Computed values

[DFT-r2SCAN] Ga3BP4 (P-4m2): effective mass of electrons = 0.35 m_e
[r²SCAN+D3(BJ)] MgSnBr6 (R-3): computed E_gap = 1.7 eV
[rev-vdW-DF2] Y3Rh2Ag intermetallic (P4/mmm), same cell size and shape as Sc3Rh2Ag: computed E_gap = 0.0 eV
[SevenNet-l3i5 (machine-learned potential)] CdZnSi2P4 (I-4): C44 = 42.35 GPa, ν (Hill average) = 0.312, polycrystalline P-wave velocity = 5.753 km/s, transverse sound velocity v_t of the polycrystalline aggregate = 3.005 km/s, Debye temperature Θ_D from the average sound velocity = 365.6 K
[PET-OMat-S (machine-learned potential)] TiIrCo2 (P4/mmm): bulk modulus B = 214 GPa
[optB86b-vdW] WCoAl5 intermetallic (P4/mmm): DOS near E_F (about ±0.2 eV) = 0.622 states/eV per atom
[DFT (LDA)] 1T-ZrTe2, +3% uniaxial deformation along [11-20], cell otherwise fixed: DOS near E_F (about ±0.2 eV) = 0.302 states/eV per atom, ⟨v_F⟩ = 3.977 10⁵ m/s, strain-induced change in total energy = 6.292 meV atom⁻¹, applied uniaxial stress (σ > 0 for tension) = 2.305 GPa
[HISS] TiIrBi intermetallic (F-43m), under 2 GPa pressure: lowest zone-center optical phonon frequency (negative if imaginary) = 177.9 1/cm
[PET-OMat-S (machine-learned potential)] Al2CO (R-3m): lowest zone-center optical phonon frequency (negative if imaginary) = 144.1 1/cm, mean κ_lat (T = 300 K) = 11.74 W m-1 K-1, κ_ph(300 K) perpendicular to the c axis = 12.09 W m-1 K-1, phonon thermal conductivity along the c-axis at 300 K = 11.04 W m-1 K-1, isotropic average of the lattice thermal conductivity tensor at 300 K in the absence of isotopic disorder = 11.75 W m-1 K-1
[EAM (force field)] WCu5 intermetallic (C2/m) (remark: doubtful: the cell is unstable against strain in DFT): arithmetic mean of the Voigt and Reuss shear moduli = 39.26 GPa, Young's modulus (Voigt–Reuss–Hill average) = 105.9 GPa, ν (Hill average) = 0.348, polycrystalline P-wave velocity = 4.002 km/s, transverse sound velocity v_t of the polycrystalline aggregate = 1.931 km/s, Debye temperature Θ_D from the average sound velocity = 273.5 K
[PBEsol+DMFT] Mo2Al (I4/mmm): largest screened d-shell local moment in the paramagnetic phase = 0.141 Bohr magnetons, maximum equal-time d-shell moment = 1.750 Bohr magnetons, quasiparticle mass enhancement = 1.136
[DFT-PBEsol] antiperovskite Sr3SnO: mean atomic volume = 27 Å³/atom